Relaxed structures from a DFT study of Si on P's site in InAlP2 (P-4m2)

They can include metastable forms and reference structures, such as a clean host or a free molecule. Learned potentials proposed many of the starting structures, and made any amorphous part.

A periodic cell (Al12In12P23Si, charge -1), relaxed in r2SCAN:
48
Lattice="-4.0164 -8.0328 -5.6938 4.0164 -8.0328 5.6938 -8.0328 4.0164 5.6938" pbc="T T T"
Al -2.016 -10.034 -2.851
Al -6.061 -6.021 -2.845
P -1.999 -12.037 -1.574
P -6.047 -8.04 -1.538
P -1.969 -8.036 -1.539
P -6.054 -4.002 -1.542
P -1.974 -4.009 -1.542
In -0.002 -16.014 0.01
In -3.992 -12.053 -0.011
In -0.001 -12.104 0.008
In -4.006 -8.031 -0.027
In -8.056 -3.995 0.004
In -4.009 -4.011 -0.035
In 0.011 -4.008 0.021
P -0.008 -10.05 1.536
P -4.016 -10.039 1.537
P -8.035 -6.016 1.549
P -4.01 -6.016 1.527
P -3.991 -2.012 1.539
P 0.01 -2.001 1.54
Si 0.002 -14.058 1.58
P 0.003 -6.027 1.557
P -7.993 -1.998 1.567
Al -6.018 -10.046 2.848
Al -2.006 -10.041 2.837
Al 1.983 -10.05 2.837
Al -6.013 -6.02 2.828
Al -2.01 -6.026 2.84
Al -5.989 -2.006 2.844
Al -1.987 -2.005 2.842
Al 2 -6.029 2.861
Al -10.007 -2.007 2.854
P -6.032 -12.067 4.122
P 2.013 -8.052 4.119
P -6.029 -8.02 4.115
P -2.01 -8.032 4.139
P -6.013 -4.018 4.14
P -2 -4.017 4.139
P -6.02 0.001 4.146
In -4.033 -8.045 5.682
In 0.017 -8.03 5.679
In -8.017 -4.026 5.712
In -4.004 -4.02 5.694
In -4.021 -0.013 5.717
P -4.04 -6.036 7.236
P -0.035 -6.028 7.237
P -4.023 -2.022 7.262
Al -2.029 -6.03 8.525

A periodic cell (Al12In12P23Si, charge +1), relaxed in r2SCAN:
48
Lattice="-4.0164 -8.0328 -5.6938 4.0164 -8.0328 5.6938 -8.0328 4.0164 5.6938" pbc="T T T"
Si -4.02 -6.033 -3.962
Al -6.152 -6.007 -2.778
P -2.067 -12.063 -1.624
P -1.985 -8.05 -1.509
P -6.052 -8.033 -1.518
P -6.066 -4.003 -1.502
P -1.992 -3.992 -1.504
In -8.045 -8.033 0.033
In -4.022 -8.021 -0.002
In -8.058 -3.994 0.047
In -4.027 -4.01 0.01
P -4.005 -10.05 1.513
P -4.011 -6.021 1.542
P -0.016 -6.032 1.523
P -0.011 -10.188 1.557
P -8.026 -6.017 1.565
P -7.984 -1.992 1.582
P -4.008 -1.999 1.554
P 0.003 -1.872 1.556
Al -6.001 -10.049 2.796
Al -10.019 -5.983 2.838
Al -6.008 -6.015 2.831
Al -2.014 -6.029 2.836
Al -2.043 -10.076 2.856
Al -9.921 -1.998 2.929
Al -5.994 -2.005 2.868
Al -2.022 -1.975 2.854
P -5.988 -12.04 4.102
P -5.974 -8.052 4.097
P -2.003 -8.046 4.111
P 1.942 -8.045 4.079
P -6.004 -4.029 4.143
P -1.998 -4.01 4.109
P -6.012 0.013 4.15
In -8.042 -8.103 5.497
In -3.993 -8.047 5.694
In -0.02 -8.038 5.697
In -8.001 -4.082 5.69
In -3.993 -4.019 5.681
In -0.015 -4.028 5.682
In -8.007 0.053 5.696
P -4.022 -6.029 7.228
P -0.047 -6.025 7.231
P -4.016 -2.022 7.242
Al -6.006 -6.071 8.524
Al -2.032 -6.033 8.528
Al -6.044 -2.029 8.483
In -4.033 -3.922 11.206

A periodic cell (Al12In12P23Si, atomic moments summing to 0.5 μB), relaxed in r2SCAN:
48
Lattice="-4.0164 -8.0328 -5.6938 4.0164 -8.0328 5.6938 -8.0328 4.0164 5.6938" pbc="T T T"
Al -6.108 -6.018 -2.812
P -2.035 -12.047 -1.593
P -6.045 -8.039 -1.528
P -1.973 -8.04 -1.523
P -6.058 -4.005 -1.522
P -1.98 -4.001 -1.52
In -8.037 -8.044 0.025
In -4.01 -8.024 -0.017
In -8.053 -3.998 0.026
In -4.018 -4.016 -0.015
P -0.006 -10.123 1.548
P -4.01 -10.037 1.528
P -4.009 -6.021 1.536
P -0.005 -6.029 1.535
P -3.996 -2.013 1.545
P 0.014 -1.933 1.547
P -8.025 -6.021 1.556
P -7.984 -1.994 1.569
Si 0.001 -14.059 1.657
Al -2.022 -10.056 2.847
Al -6.011 -10.047 2.824
Al -10.027 -6 2.843
Al -6.01 -6.016 2.833
Al -2.01 -6.027 2.839
Al 1.994 -6.034 2.83
Al -1.999 -1.993 2.845
Al -9.959 -2 2.889
Al -5.988 -2.005 2.853
P -6.006 -12.054 4.116
P -6 -8.034 4.106
P -2.006 -8.038 4.129
P 1.972 -8.046 4.107
P -6.011 -4.019 4.145
P -1.994 -4.013 4.126
P -6.014 0.004 4.15
In -8.042 -11.969 5.61
In -8.035 -8.11 5.605
In -4.014 -8.041 5.688
In -0.006 -8.035 5.695
In -8.009 -4.064 5.708
In -3.998 -4.016 5.683
In 0.003 -4.02 5.69
In -8.012 0.037 5.709
P -4.031 -6.027 7.231
P -0.045 -6.026 7.235
P -4.021 -2.024 7.254
Al -6.026 -6.049 8.53
Al -2.033 -6.032 8.529

A periodic cell (Al24In24P47Si, charge -1), relaxed in r2SCAN:
96
Lattice="0 8.0328 11.3876 8.0328 -12.0491 0 8.0328 12.0491 0" pbc="T T T"
In 8.033 -12.014 0.024
In 8.034 -8.07 0.019
In 4.016 -4.013 -0.001
In 8.033 -4.005 0.008
In 12.05 -4.014 0
In 8.033 0.013 0.002
In 8.033 8.028 0.001
P 8.03 -6.003 1.537
P 4.014 -2.003 1.547
P 12.05 -2.004 1.548
P 4.013 6.021 1.544
P 8.032 6.011 1.542
P 12.051 6.022 1.543
P 8.032 10.018 1.541
Si 8.032 -10.041 1.575
P 8.031 -1.991 1.551
P 4.048 2.01 1.555
P 8.033 2.014 1.552
P 12.017 2.011 1.554
Al 6.031 -6.02 2.841
Al 10.029 -6.019 2.839
Al 6.02 -2.002 2.847
Al 10.04 -2.002 2.846
Al 6.034 2.009 2.846
Al 10.029 2.01 2.846
Al 6.022 6.022 2.839
Al 10.04 6.022 2.839
Al 6.031 10.04 2.843
Al 10.031 10.041 2.844
Al 2.034 2.01 2.854
Al 14.029 2.008 2.853
P 6.023 -4.011 4.143
P 10.044 -4.01 4.142
P 6.025 0.001 4.148
P 10.043 0.002 4.148
P 2.031 4.035 4.149
P 6.026 4.019 4.141
P 10.039 4.02 4.141
P 6.022 8.027 4.14
P 10.043 8.027 4.139
P 2.034 -0.013 4.156
P 14.037 -0.015 4.155
P 14.036 4.032 4.151
In 8.033 -8.034 5.666
In 8.034 -4.016 5.695
In 4.019 -0.014 5.711
In 8.034 0 5.699
In 12.05 -0.012 5.708
In 4.018 4.034 5.696
In 8.032 4.022 5.692
In 12.046 4.033 5.697
In 4.017 8.036 5.697
In 8.033 8.038 5.69
In 12.047 8.035 5.696
In 8.034 12.053 5.671
P 8.03 -6.034 7.234
P 8.032 -2.009 7.246
P 4.012 2.017 7.235
P 8.032 2.015 7.242
P 12.052 2.016 7.235
P 4.025 6.029 7.248
P 8.032 6.03 7.245
P 12.038 6.03 7.248
P 8.03 10.046 7.239
P 8.031 14.059 7.232
P 4.009 10.034 7.257
P 12.054 10.031 7.259
Al 6.015 2.015 8.533
Al 10.047 2.016 8.534
Al 2.008 6.021 8.531
Al 6.024 6.034 8.545
Al 10.037 6.035 8.546
Al 14.052 6.022 8.534
Al 6.022 10.04 8.541
Al 10.036 10.041 8.54
Al 6.024 14.056 8.533
Al 10.037 14.057 8.533
Al 6.027 -2.013 8.556
Al 10.035 -2.013 8.557
P 6.034 0.019 9.813
P 10.034 0.02 9.813
P 2.009 4.013 9.831
P 6.027 4.024 9.835
P 10.04 4.025 9.835
P 14.057 4.012 9.831
P 1.998 8.012 9.819
P 6.022 8.036 9.844
P 10.044 8.039 9.843
P 14.068 8.012 9.821
P 6.017 12.05 9.833
P 10.048 12.051 9.833
In 3.992 8.044 11.382
In 12.073 8.044 11.384
In 3.992 12.04 11.38
In 8.032 12.044 11.377
In 12.073 12.041 11.379

A periodic cell (Al24In24P47Si, charge +1), relaxed in r2SCAN:
96
Lattice="0 8.0328 11.3876 8.0328 -12.0491 0 8.0328 12.0491 0" pbc="T T T"
In 8.031 -4.064 0
In 4.011 -4.011 0.009
In 12.044 -4.01 0.009
In 4.017 0.013 0.013
In 8.029 -0.005 0.008
In 12.036 0.011 0.012
In 4.02 4.013 0.007
In 12.035 4.012 0.007
P 8.028 -6.136 1.549
P 4.011 -2 1.55
P 4.013 6.022 1.547
P 12.039 6.021 1.547
P 8.024 6.057 1.531
P 8.027 -2.039 1.555
P 12.042 -2 1.553
P 4.056 2.015 1.564
P 8.028 2.017 1.556
P 11.999 2.012 1.563
P 8.025 10.15 1.551
Si 8.029 -10.037 1.679
Al 6.002 -6.052 2.848
Al 10.049 -6.046 2.849
Al 10.037 -2.014 2.848
Al 6.021 6.039 2.838
Al 10.027 6.037 2.836
Al 6.013 -2.014 2.851
Al 2.091 2.028 2.898
Al 6.04 2.017 2.859
Al 10.014 2.012 2.857
Al 13.963 2.012 2.896
Al 6.006 10.076 2.852
Al 10.046 10.078 2.852
P 6.021 -4.031 4.133
P 10.034 -4.027 4.134
P 6.027 -0.002 4.143
P 10.032 -0.004 4.144
P 6.029 4.033 4.143
P 10.026 4.031 4.142
P 6.03 8.046 4.127
P 10.021 8.046 4.127
P 2.029 0.004 4.178
P 14.029 -0.003 4.183
P 2.04 4.041 4.189
P 14.025 4.028 4.181
In 8.027 -4.023 5.682
In 4.031 0.003 5.713
In 8.029 0.002 5.691
In 12.026 -0.002 5.714
In 4.042 4.034 5.72
In 8.027 4.028 5.697
In 12.016 4.027 5.711
In 16.062 4.011 5.689
In 4.02 8.034 5.676
In 8.025 8.043 5.692
In 12.032 8.032 5.672
In 8.03 12.063 5.695
P 8.025 -6.023 7.242
P 8.028 -2.014 7.234
P 8.027 2.011 7.247
P 8.027 6.031 7.248
P 12.025 6.036 7.248
P 4.02 10.031 7.239
P 8.025 10.046 7.245
P 12.029 10.029 7.234
P 4.017 2.013 7.258
P 12.04 2.015 7.253
P 4.028 6.042 7.254
P 8.028 14.066 7.253
Al 6.002 -2.015 8.502
Al 10.048 -2.015 8.508
Al 6.019 2.024 8.536
Al 10.036 2.027 8.531
Al 2.006 6.024 8.525
Al 14.041 6.018 8.521
Al 6.022 10.039 8.545
Al 10.026 10.042 8.543
Al 6.019 14.065 8.544
Al 10.034 14.068 8.548
Al 6.028 6.034 8.553
Al 10.024 6.034 8.55
P 5.99 -0.011 9.806
P 10.069 -0.003 9.803
P 2.009 4.034 9.841
P 6.024 4.016 9.849
P 10.036 4.016 9.847
P 14.046 4.031 9.841
P 2.029 8.04 9.816
P 6.025 8.035 9.849
P 10.032 8.036 9.845
P 14.021 8.033 9.809
P 6.015 12.055 9.829
P 10.04 12.055 9.831
In 8.019 -3.92 11.276
In 8.031 -0.08 11.264
In 8.026 12.059 11.371
In 8.026 16.13 11.374

A periodic cell (Al24In24P47Si, atomic moments summing to 0.5 μB), relaxed in r2SCAN:
96
Lattice="0 8.0328 11.3876 8.0328 -12.0491 0 8.0328 12.0491 0" pbc="T T T"
In 4.016 -4.014 0.007
In 8.034 -4.045 0.01
In 12.049 -4.013 0.009
In 4.012 0.011 0.012
In 8.032 0 0.012
In 12.049 0.01 0.012
In 4.014 4.011 0.008
In 12.049 4.01 0.007
In 8.031 8.07 0.001
P 8.031 -6.084 1.548
P 8.03 6.04 1.544
Si 8.032 -10.039 1.646
P 4.014 -2.004 1.553
P 8.03 -2.022 1.557
P 12.047 -2.004 1.556
P 4.055 2.012 1.564
P 8.031 2.015 1.557
P 12.007 2.011 1.564
P 4.014 6.023 1.552
P 12.046 6.022 1.551
P 8.031 10.098 1.553
Al 6.023 6.03 2.846
Al 10.035 6.029 2.845
Al 6.017 -6.04 2.852
Al 10.042 -6.036 2.852
Al 6.018 -2.01 2.855
Al 10.039 -2.009 2.853
Al 2.074 2.018 2.89
Al 6.04 2.011 2.858
Al 10.02 2.01 2.858
Al 13.987 2.008 2.888
Al 6.018 10.06 2.855
Al 10.043 10.062 2.855
P 6.024 -4.024 4.142
P 10.04 -4.02 4.142
P 6.03 4.024 4.147
P 10.033 4.024 4.147
P 6.029 8.038 4.137
P 10.032 8.038 4.136
P 2.033 -0.004 4.176
P 6.028 -0.002 4.151
P 10.037 -0.002 4.152
P 14.033 -0.009 4.178
P 2.036 4.036 4.177
P 14.033 4.028 4.173
In 8.032 -4.02 5.695
In 4.029 -0.006 5.719
In 8.032 -0.001 5.703
In 12.037 -0.007 5.718
In 0 4.013 5.688
In 4.033 4.033 5.715
In 8.031 4.025 5.702
In 12.031 4.029 5.711
In 4.021 8.031 5.69
In 8.03 8.038 5.698
In 12.04 8.031 5.689
In 8.033 12.057 5.692
P 8.029 -6.028 7.245
P 8.031 -2.013 7.246
P 8.032 2.013 7.25
P 4.018 10.03 7.249
P 8.028 10.045 7.247
P 12.04 10.028 7.248
P 8.031 14.062 7.249
P 4.016 2.015 7.251
P 12.047 2.016 7.25
P 4.029 6.034 7.258
P 8.031 6.03 7.253
P 12.031 6.032 7.254
Al 6.012 -2.016 8.529
Al 10.046 -2.015 8.532
Al 6.019 2.017 8.54
Al 10.043 2.02 8.538
Al 2.009 6.022 8.534
Al 14.046 6.019 8.532
Al 6.024 10.039 8.547
Al 10.031 10.041 8.546
Al 6.024 14.06 8.545
Al 10.037 14.062 8.546
Al 6.029 6.033 8.557
Al 10.03 6.034 8.556
P 6.005 0 9.812
P 10.061 0.003 9.811
P 2.01 4.024 9.841
P 6.028 4.017 9.846
P 10.04 4.018 9.846
P 14.054 4.021 9.84
P 2.023 8.029 9.821
P 10.038 8.038 9.85
P 14.037 8.025 9.818
P 6.02 12.052 9.836
P 10.043 12.052 9.836
P 6.027 8.037 9.851
In 8.026 -3.952 11.326
In 8.035 -0.064 11.317
In 8.031 12.055 11.383

A periodic cell (Al12In12P23Si, charge +1), relaxed in HSE06:
48
Lattice="-4.0164 -8.0328 -5.6938 4.0164 -8.0328 5.6938 -8.0328 4.0164 5.6938" pbc="T T T"
Si -4.022 -6.036 -3.937
Al -6.166 -6.009 -2.768
P -2.078 -12.06 -1.622
P -6.045 -8.037 -1.515
P -1.984 -8.048 -1.504
P -6.06 -3.998 -1.501
P -1.994 -3.994 -1.497
In -8.044 -8.037 0.027
In -4.019 -8.022 -0.001
In -8.05 -3.998 0.047
In -4.028 -4.013 0.012
P -4.005 -10.043 1.516
P -4.013 -6.024 1.538
P -0.015 -6.03 1.513
P -4.008 -2.006 1.549
P -0.006 -10.221 1.551
P -8.026 -6.024 1.556
P -7.978 -1.992 1.57
P 0.003 -1.839 1.552
Al -6.005 -10.055 2.798
Al -10.019 -5.979 2.838
Al -6.01 -6.009 2.832
Al -2.014 -6.031 2.835
Al -2.038 -10.072 2.855
Al -9.909 -1.997 2.933
Al -5.993 -2.004 2.869
Al -2.023 -1.978 2.855
P -5.977 -12.047 4.105
P -5.964 -8.051 4.09
P -2.003 -8.045 4.12
P 1.933 -8.043 4.079
P -1.995 -4.013 4.114
P -6.012 -4.025 4.155
P -6.02 0.012 4.16
In -8.039 -8.106 5.471
In -3.994 -8.042 5.694
In -0.022 -8.042 5.7
In -8.007 -4.092 5.701
In -3.992 -4.017 5.678
In -0.017 -4.021 5.689
In -8.012 0.068 5.706
P -4.023 -6.025 7.22
P -0.051 -6.026 7.221
P -4.017 -2.023 7.234
Al -6.004 -6.074 8.526
Al -2.032 -6.039 8.525
Al -6.042 -2.026 8.483
In -4.033 -3.917 11.184

A periodic cell (Al12In12P23Si, net moment 1 μB), relaxed in HSE06:
48
Lattice="-4.0164 -8.0328 -5.6938 4.0164 -8.0328 5.6938 -8.0328 4.0164 5.6938" pbc="T T T"
Al -6.107 -6.019 -2.801
P -2.037 -12.051 -1.594
P -6.046 -8.041 -1.522
P -1.977 -8.043 -1.517
P -6.056 -4.002 -1.517
P -1.983 -3.999 -1.515
In -8.038 -8.036 0.024
In -4.012 -8.025 -0.011
In -8.051 -3.997 0.027
In -4.018 -4.011 -0.008
P -0.003 -10.117 1.544
P -4.008 -10.044 1.523
P -4.009 -6.019 1.534
P -0.005 -6.027 1.531
P -4.001 -2.006 1.547
P 0.01 -1.934 1.548
P -8.029 -6.018 1.553
P -7.989 -1.996 1.567
Si 0 -14.058 1.656
Al -2.02 -10.058 2.848
Al -6.009 -10.047 2.82
Al -10.028 -6 2.846
Al -6.011 -6.018 2.832
Al -2.008 -6.026 2.84
Al -9.958 -2.001 2.899
Al -5.995 -2.007 2.857
Al -2.004 -1.993 2.85
P -6.003 -12.051 4.114
P -5.993 -8.036 4.107
P -2.006 -8.039 4.129
P 1.971 -8.043 4.105
P -6.009 -4.023 4.146
P -2 -4.015 4.13
P -6.016 0.004 4.152
In -8.033 -8.092 5.589
In -4.008 -8.042 5.69
In -0.006 -8.035 5.693
In -8.007 -4.056 5.705
In -4.001 -4.02 5.689
In 0.002 -4.026 5.689
In -8.013 0.036 5.708
P -4.027 -6.03 7.231
P -0.04 -6.029 7.234
P -4.019 -2.018 7.243
Al -6.023 -6.051 8.533
Al -2.027 -6.033 8.531
Al -6.037 -2.019 8.518
In -4.025 -3.954 11.289

A periodic cell (Al12In12P23Si, charge -1), relaxed in HSE06:
48
Lattice="-4.0164 -8.0328 -5.6938 4.0164 -8.0328 5.6938 -8.0328 4.0164 5.6938" pbc="T T T"
Al -2.012 -10.033 -2.847
Al -6.052 -6.022 -2.846
P -2.004 -12.039 -1.572
P -6.044 -8.041 -1.536
P -1.977 -8.036 -1.532
P -6.055 -4.004 -1.536
P -1.982 -4.008 -1.534
In -0.003 -16.029 0.01
In -3.996 -12.059 -0.005
In 0.003 -12.088 0.005
In -8.031 -8.037 0.017
In -4.01 -8.028 -0.021
In -8.056 -3.998 0.004
In -4.015 -4.012 -0.028
In 0.011 -4.007 0.015
P -4.017 -10.038 1.533
P -0.003 -10.039 1.537
P -8.032 -6.015 1.547
P -4.006 -6.016 1.53
P 0.006 -6.024 1.545
P -3.995 -2.009 1.537
P 0.01 -2.011 1.542
Si 0.002 -14.057 1.566
P -8.002 -2.001 1.559
Al -6.022 -10.046 2.845
Al -2.006 -10.044 2.837
Al 1.99 -10.05 2.84
Al -6.011 -6.021 2.832
Al -2.003 -6.025 2.841
Al -5.996 -2.007 2.837
Al -1.989 -2.005 2.842
Al 2 -6.033 2.861
Al -10.014 -2.005 2.856
P -6.032 -12.066 4.123
P 2.006 -8.053 4.127
P -6.021 -8.021 4.116
P -2.012 -8.034 4.137
P -6.012 -4.014 4.139
P -2.002 -4.017 4.142
P -6.016 -0.006 4.148
In -4.027 -8.041 5.684
In 0.012 -8.03 5.681
In -8.016 -4.027 5.708
In -4.007 -4.022 5.695
P -4.031 -6.032 7.236
P -0.032 -6.034 7.237
P -4.026 -2.016 7.248
Al -2.022 -6.032 8.532

A periodic cell (Al12In12P23Si, charge +1), relaxed in DD-RSH-CAM:
48
Lattice="-4.0164 -8.0328 -5.6938 4.0164 -8.0328 5.6938 -8.0328 4.0164 5.6938" pbc="T T T"
Si -4.022 -6.036 -3.923
Al -6.17 -6.008 -2.766
P -2.08 -12.059 -1.629
P -6.045 -8.037 -1.521
P -1.984 -8.048 -1.509
P -6.06 -3.997 -1.506
P -1.994 -3.993 -1.502
In -8.044 -8.037 0.027
In -4.019 -8.022 -0.001
In -8.051 -3.998 0.047
In -4.028 -4.013 0.012
P -4.006 -10.042 1.522
P -4.013 -6.024 1.543
P -0.015 -6.03 1.519
P -0.007 -10.225 1.557
P -8.026 -6.024 1.562
P -7.976 -1.991 1.576
P -4.008 -2.007 1.555
P 0.003 -1.836 1.558
Al -6.005 -10.054 2.799
Al -10.019 -5.979 2.837
Al -6.01 -6.008 2.833
Al -2.014 -6.031 2.836
Al -2.038 -10.071 2.855
Al -9.905 -1.997 2.935
Al -5.992 -2.004 2.87
Al -2.022 -1.978 2.855
P -5.976 -12.048 4.098
P -5.963 -8.05 4.083
P -2.002 -8.044 4.114
P 1.931 -8.044 4.072
P -6.012 -4.024 4.15
P -1.994 -4.013 4.108
P -6.019 0.012 4.154
In -8.04 -8.112 5.471
In -3.993 -8.041 5.693
In -0.021 -8.043 5.7
In -8.006 -4.094 5.701
In -3.992 -4.017 5.678
In -0.017 -4.021 5.688
In -8.011 0.07 5.706
P -4.024 -6.024 7.225
P -0.054 -6.026 7.226
P -4.018 -2.023 7.241
Al -6.005 -6.074 8.525
Al -2.034 -6.04 8.526
Al -6.043 -2.026 8.484
In -4.033 -3.913 11.183

A periodic cell (Al12In12P23Si, net moment 1 μB), relaxed in DD-RSH-CAM:
48
Lattice="-4.0164 -8.0328 -5.6938 4.0164 -8.0328 5.6938 -8.0328 4.0164 5.6938" pbc="T T T"
Al -6.111 -6.019 -2.8
P -2.038 -12.05 -1.601
P -6.046 -8.042 -1.528
P -1.976 -8.043 -1.523
P -6.057 -4.002 -1.523
P -1.983 -3.999 -1.521
In -8.038 -8.037 0.024
In -4.012 -8.025 -0.011
In -8.052 -3.997 0.027
In -4.018 -4.011 -0.009
P -0.004 -10.12 1.55
P -4.008 -10.043 1.529
P -4.009 -6.019 1.54
P -0.006 -6.027 1.536
P -8.028 -6.018 1.558
P -7.987 -1.996 1.572
P -4 -2.006 1.552
P 0.01 -1.932 1.553
Si 0 -14.058 1.667
Al -2.021 -10.058 2.848
Al -6.009 -10.047 2.82
Al -10.028 -5.999 2.846
Al -6.01 -6.017 2.832
Al -2.008 -6.027 2.84
Al -9.954 -2.001 2.9
Al -5.993 -2.007 2.857
Al -2.004 -1.993 2.851
P -6.003 -12.051 4.107
P -5.993 -8.036 4.1
P -2.005 -8.038 4.123
P 1.97 -8.044 4.098
P -6.009 -4.023 4.14
P -1.999 -4.015 4.124
P -6.016 0.004 4.146
In -8.033 -8.094 5.587
In -4.008 -8.043 5.69
In -0.005 -8.035 5.693
In -8.006 -4.057 5.705
In -4 -4.019 5.688
In 0.003 -4.026 5.689
In -8.012 0.037 5.708
P -4.028 -6.03 7.236
P -0.042 -6.029 7.239
P -4.019 -2.019 7.25
Al -6.024 -6.051 8.533
Al -2.029 -6.034 8.531
Al -6.038 -2.019 8.518
In -4.025 -3.952 11.287

A periodic cell (Al12In12P23Si, charge -1), relaxed in DD-RSH-CAM:
48
Lattice="-4.0164 -8.0328 -5.6938 4.0164 -8.0328 5.6938 -8.0328 4.0164 5.6938" pbc="T T T"
Al -2.012 -10.032 -2.847
Al -6.056 -6.022 -2.844
P -2.004 -12.039 -1.578
P -6.045 -8.042 -1.541
P -1.976 -8.036 -1.538
P -6.056 -4.003 -1.541
P -1.981 -4.007 -1.539
In -0.003 -16.03 0.008
In -3.995 -12.059 -0.005
In -8.031 -8.038 0.018
In -4.01 -8.028 -0.021
In -8.057 -3.998 0.005
In -4.015 -4.012 -0.029
P -4.017 -10.038 1.538
P -0.004 -10.04 1.543
P -4.006 -6.016 1.535
P -3.994 -2.009 1.542
P 0.01 -2.011 1.548
Si 0.001 -14.057 1.575
P -8.032 -6.015 1.553
P 0.005 -6.024 1.551
P -8 -2.001 1.565
Al -6.021 -10.046 2.845
Al -2.006 -10.044 2.838
Al 1.989 -10.05 2.84
Al -6.011 -6.02 2.832
Al -2.003 -6.025 2.841
Al -5.994 -2.007 2.838
Al -1.989 -2.006 2.843
Al 1.999 -6.033 2.861
Al -10.011 -2.005 2.857
P -6.032 -12.066 4.117
P 2.007 -8.053 4.121
P -6.021 -8.02 4.109
P -2.012 -8.034 4.132
P -6.012 -4.014 4.134
P -2.001 -4.017 4.137
P -6.016 -0.006 4.142
In -8.029 -8.07 5.697
In -4.027 -8.042 5.684
In 0.012 -8.03 5.681
In -8.015 -4.027 5.708
In -4.007 -4.022 5.695
In -8.021 0.01 5.708
P -4.032 -6.033 7.241
P -0.034 -6.034 7.242
P -4.026 -2.017 7.254
Al -2.023 -6.033 8.531
